Computed values

LaZrPd2, (110) film, about 7 Å thick (on the ordered crystal's own axes), with Lu for the outermost La | BLYP | work function 2.77 eV
Ca1 Ga2 In2(100) surface [I4/mmm, tetragonal], film 9.1 angstroms in thickness | HISS | work function 4.12 eV
Co2 Sc5(001) surface [C2/c, monoclinic], film 9.5 angstroms in thickness | DFT (PBEsol) | work function 3.44 eV
Ir1 Pt8(110) surface [I4/mmm, tetragonal], film 5.9 angstroms in thickness | vdW-DF2 | work function 5.60 eV
Se6 Ti1 V2, neutral antisite Ti on the vanadium sublattice (Ti_{V}) in a sheet, cell size N_atoms = 27 | DFT-LDA | work function 5.56 eV
Au1 Fe2 Pd6(010) surface [Fmmm, orthorhombic], film 11.4 angstroms in thickness | HSE06 hybrid DFT (remark: doubtful: the cells may be in different spin or electronic states, so their differences needn't come from the stated change) | work function 4.68 eV
Au1 La1 Pt1 Si2(100) surface [P4/nmm, tetragonal], film 6.5 angstroms in thickness | SCAN+rVV10 | work function 4.16 eV
Si2 V2 W1(100) surface [P4/mbm, tetragonal], film 9.7 angstroms in thickness | r2SCAN meta-GGA | work function 4.71 eV
Al1 Cu1 Pd1 Zn1, (110) surface slab, slab thickness of about 11 Å | HSEsol | work function 4.86 eV
Au1 In2 Sb1 Sn2(101̄0) surface [R3̄m, rhombohedral], film 9.2 angstroms in thickness | DFT (PBEsol) | work function 4.27 eV
Hf2 N3 Y2(001) surface [C2/m, monoclinic], film 5.5 angstroms in thickness | r2SCAN+SOC | work function 3.70 eV
Ga3 Ti2(110) surface [P4/m, tetragonal], film 17.6 angstroms in thickness | DFT-LDA | work function 3.88 eV
Al1 C1 Cr1 Ta1(112̄0) surface [P6̄m2, hexagonal], film 7.4 angstroms in thickness | HSE06 hybrid DFT | work function 3.84 eV
Ag1 Au3 Sn2(100) surface [Cmcm, orthorhombic], film 12.0 angstroms in thickness | DFT (PBEsol) | work function 4.22 eV
Sr2MgZn [P4/mmm], (110) surface, 5.5 Å film | rMS-RPBEl | work function 2.47 eV
Ga2 Ni2 Sr1(100) surface [P4/nmm, tetragonal], film 8.4 angstroms in thickness | OFR2 | work function 3.48 eV
As2 Ca1 Cu2(100) surface [P4/nmm, tetragonal], film 8.2 angstroms in thickness | r2SCAN+SOC | work function 4.31 eV
Ru2Rh [P-3m1], (0001) surface, 12.8 Å film | DFT-LDA | work function 5.24 eV
Co1 Ni1 Si2(100) surface [P2₁, monoclinic], film 4.4 angstroms in thickness | r2SCAN meta-GGA | work function 4.78 eV
Al2 B6 Mg1(101̄0) surface [P6/mmm, hexagonal], film 4.5 angstroms in thickness | DFT (PBEsol) | work function 5.04 eV
CoRe2O8 [P-3m1], sheet, 2 layers | DFT-LDA | work function 6.80 eV
CsO3 [P21/c], (010) surface, 9.0 Å film | r2SCAN meta-GGA (remark: doubtful: the cell's symmetry or starting geometry may have kept it from a lower structure) | work function 4.01 eV
CaPdCd [Pnma], (010) surface, 8.6 Å film | r2SCAN meta-GGA | work function 3.44 eV
Sc4HfN5 [Immm], (010) surface, 6.7 Å film | GAM (remark: doubtful) | work function 2.31 eV